Calculated properties

crystal	symmetry	functional	remark	result
InPS4	I-4	HSEsol	-	E_f -0.47 eV atom⁻¹
SrZr2O5	Pnma, #62	r2SCANh	without LO-TO splitting	maximum zone-center phonon frequency (no LO-TO splitting) 802 cm-1